Simulation summary

Within SevenNet-0 (machine-learned potential), Co6HfZr2Si6 (space group Fmmm) is found to have a volume per atom of 13.5 Å^3/atom.
NbWSi₂C₄ (space group P3m1, #156) was studied in PET-OMat-S (machine-learned potential), where its lowest q = 0 optical phonon frequency ν_opt (minus sign if imaginary) equals 79.01 cm-1.
Nb₄ReMo (space group P2/m, #10) was studied in GGA-PBEsol, where its average DOS within approximately ±0.4 eV of the Fermi level equals 0.624 states/eV per atom.
A (100) film of BaCdBiF (~9 Å thick, indexed on the ordered crystal's axes, outermost Bi replaced by As) was studied in GGA-PBEsol, where its EA equals 2.20 eV.
a (110)-oriented Pt₃Ni surface (space group Pmmm, #47) (slab thickness = 4.4 Å) was studied in HSE (remark: doubtful: it includes the strain energy of another functional's geometry), where its surface energy γ equals 1.59 J m-2.
YSeO3F (space group P21/m) was studied in r²SCAN, where its volume per atom equals 16.7 Å^3/atom.
Within r2SCAN+D3(BJ)-ATM, a (100)-oriented antiperovskite Sr₃GeO surface (space group Pnma, #62) (slab thickness = 10.6 Å) is found to have a surface energy γ of 0.74 J m-2.
Within GGA-PBEsol, Nb substituting for Te in Ag2TeSe4 (space group Pbam) (1 in 4) is found to have a substitutional energy of -2.21 eV.
SrZrPI (space group R3m, #160) was studied in rMS-RPBEl, where its average DOS within approximately ±0.2 eV of the Fermi level equals 0.360 states/eV per atom and its ⟨vF⟩ equals 1.601 10⁵ m/s.
A neutral Se interstitial (Seᵢ) in Cs₂SeCl₆ (space group Fm3̄m, #225) (36-atom supercell, elemental reference states) was studied in HSE (remark: doubtful: it includes the strain energy of another functional's geometry), where its formation energy E_f equals 1.56 eV.
Within HSE, a (100)-oriented Sr₂PbGe₂ surface (space group Cmmm, #65) (slab thickness = 6.0 Å) (remark: doubtful: it includes the strain energy of another functional's geometry) is found to have a surface energy γ of 0.77 J m-2.
Within HSE, a neutral Hf vacancy (V_Hf) in Hf₂NbAl (space group P4/mmm, #123) (32-atom supercell, elemental reference states) (remark: doubtful: it includes the strain energy of another functional's geometry) is found to have a formation energy E_f of 2.59 eV.
ZrCr₅MoP₄ (space group Amm2, #38) was studied in GGA-PBEsol (remark: doubtful: the cell and its end members may not have kept one structure), where its mixing energy relative to ZrCr₆P₄ and ZrMo₆P₄ in the P6̄m2 structure equals -3.330 meV per atom.
Within r²SCAN, a (110) film of W₅As₄ (thickness ~14 Å, Sb replacing the outermost As atoms) is found to have a work function Φ of 4.34 eV.
Within r²SCAN, Eu₂Ca₄Sn₃Pb₅ (space group C2, #5) is found to have a volume per atom of 32.4 Å^3/atom.
CaRu₄Sn₆ (space group I4̄2m, #121) was studied in GGA-PBEsol, where its lowest q = 0 optical phonon frequency ν_opt (minus sign if imaginary) equals 66.01 cm-1.